{"formula": "alpha-CsSnI3", "sg": "Pm-3m", "case": "uniaxial ε_[111] = +2.4%, ε⊥ = 0", "xc": "WC", "remark": "doubtful", "strain energy per atom [meV atom⁻¹]": 1.819}
{"formula": "graphite (C)", "sg": "P63/mmc", "case": "+3.38% shear strain between [1-100] and [11-20]", "xc": "r2SCAN+rVV10", "strain energy per atom [meV atom⁻¹]": 14.24, "shear stress component [GPa]": 15.44}
{"formula": "ordered Cd0.5Hg0.5S", "sg": "R3m", "case": "under biaxial strain of -2.4% in the (0001) plane", "xc": "PET-OMAD-S (machine-learned potential)", "strain energy per atom [meV atom⁻¹]": 8.627, "average in-plane stress (tensile positive) [GPa]": -2.273}
{"formula": "PbZnSnSe4", "sg": "I-4", "case": "-2% uniaxial strain along [001]", "xc": "PBEsol", "strain energy per atom [meV atom⁻¹]": 0.815, "σ (uniaxial, tension positive) [GPa]": -0.379}
{"formula": "ordered NbAs0.5P0.5", "sg": "Imm2", "case": "[010] axis strained uniaxially by +3%", "xc": "PET-OMAD-S (machine-learned potential)", "strain energy per atom [meV atom⁻¹]": 7.548, "σ (uniaxial, tension positive) [GPa]": 5.084}
{"formula": "BN", "case": "freestanding sheet, +1.5% in-plane biaxial strain", "xc": "PBEsol", "strain energy per atom [meV atom⁻¹]": 12.97, "average in-plane stress σ2D (+ tensile, − compressive) [N/m]": 5.027}
{"formula": "H2HgSnO4", "sg": "Pmc21", "case": "+1% biaxial strain in the (001) plane", "xc": "r2SCAN", "strain energy per atom [meV atom⁻¹]": 0.881, "average in-plane stress (tensile positive) [GPa]": 1.555}
{"formula": "ordered MoSe1.5Te0.5", "sg": "Imm2", "case": "under biaxial strain of -1.5% in the (010) plane", "xc": "MACE-MPA-0+D3(BJ) (machine-learned potential)", "strain energy per atom [meV atom⁻¹]": 5.498, "average in-plane stress (tensile positive) [GPa]": -2.836}
{"formula": "M'-type YTaO4", "case": "under biaxial strain of -1.5% in the (001) plane", "xc": "MACE-MPA-0 (machine-learned potential)", "strain energy per atom [meV atom⁻¹]": 4.012, "average in-plane stress (tensile positive) [GPa]": -3.518}
{"formula": "Sc2InN3", "sg": "C2/m", "case": "+3.6% shear strain between [010] and [001]", "xc": "PBEsol", "strain energy per atom [meV atom⁻¹]": 5.883, "shear stress component [GPa]": 4.479}
{"formula": "ordered Sn0.625Ge0.375", "sg": "P-43m", "case": "under biaxial strain of -1.2% in the (001) plane", "xc": "GFN1-xTB (tight binding)", "strain energy per atom [meV atom⁻¹]": 1.827, "average in-plane stress (tensile positive) [GPa]": -0.815}
{"formula": "Cs3TiF7", "sg": "P4/mbm", "case": "under biaxial strain of -1.2% in the (001) plane", "xc": "PET-MAD-S 1.6 (machine-learned potential)", "strain energy per atom [meV atom⁻¹]": 0.686, "average in-plane stress (tensile positive) [GPa]": -0.479}
{"formula": "marcasite-type RuSb2", "sg": "Pnnm", "case": "under biaxial strain of -2% in the (001) plane", "xc": "PBEsol", "strain energy per atom [meV atom⁻¹]": 19.00, "average in-plane stress (tensile positive) [GPa]": -7.448}
{"formula": "Ba2TiSnO6", "sg": "P4/mmm", "case": "under biaxial strain of +1% in the (001) plane", "xc": "rigid-ion Morse (force field)", "strain energy per atom [meV atom⁻¹]": 2.059, "average in-plane stress (tensile positive) [GPa]": 2.420}
{"formula": "In", "sg": "I-43d", "case": "-3% (001) biaxial strain, out-of-plane dimension fixed", "xc": "PBEsol", "strain energy per atom [meV atom⁻¹]": 15.76, "average in-plane stress (tensile positive) [GPa]": -3.349}
{"formula": "CuAu-ordered Ga2SbAs", "sg": "P-4m2", "case": "+1.5% biaxial strain in the (100) plane", "xc": "PET-OMAD-S+D3(BJ) (machine-learned potential)", "strain energy per atom [meV atom⁻¹]": 4.258, "average in-plane stress (tensile positive) [GPa]": 1.809}
{"formula": "Co3Pd", "sg": "P-3m1", "case": "[0001] axis strained uniaxially by -3%", "xc": "PET-OMat-S (machine-learned potential)", "strain energy per atom [meV atom⁻¹]": 9.021, "σ (uniaxial, tension positive) [GPa]": -8.129}
{"formula": "CsSnCl2Br", "sg": "P4/mmm", "case": "+3% biaxial strain in the (001) plane", "xc": "SCAN", "strain energy per atom [meV atom⁻¹]": 11.33, "average in-plane stress (tensile positive) [GPa]": 1.645}
{"formula": "ordered Ga0.5Al0.5N", "sg": "P3m1", "case": "under biaxial strain of -0.5% in the (0001) plane", "xc": "PET-OMat-S (machine-learned potential)", "strain energy per atom [meV atom⁻¹]": 0.756, "average in-plane stress (tensile positive) [GPa]": -2.186}
{"formula": "KCaCO3F", "sg": "P-6m2", "case": "under biaxial strain of +2% in the (0001) plane", "xc": "PET-MAD-S 1.6 (machine-learned potential)", "strain energy per atom [meV atom⁻¹]": 4.465, "average in-plane stress (tensile positive) [GPa]": 2.418}
{"formula": "As2S3", "case": "freestanding sheet, +2% in-plane uniaxial strain perpendicular to the shortest lattice vector", "xc": "PET-MAD-S 1.6 (machine-learned potential)", "remark": "doubtful: it relaxed to a cell whose proportions differ from the given one's by over 8%", "strain energy per atom [meV atom⁻¹]": 1.471, "σ2D (uniaxial, tensile positive) [N/m]": 0.454}
{"formula": "RuFeTe2Se2", "sg": "P2/m", "case": "under biaxial strain of +1.5% in the (100) plane", "xc": "PBE", "remark": "doubtful", "strain energy per atom [meV atom⁻¹]": 5.782, "average in-plane stress (tensile positive) [GPa]": 3.073}
{"formula": "ordered Ge0.25Si0.75", "sg": "R3m", "case": "under biaxial strain of -1.5% in the (0001) plane", "xc": "r2SCAN+rVV10", "strain energy per atom [meV atom⁻¹]": 6.745, "average in-plane stress (tensile positive) [GPa]": -3.546}
{"formula": "ordered Ge0.375Si0.625", "sg": "Cmm2", "case": "uniaxial ε_[010] = +1.6%, ε⊥ = 0", "xc": "Tersoff (force field)", "strain energy per atom [meV atom⁻¹]": 2.925, "σ (uniaxial, tension positive) [GPa]": 2.721}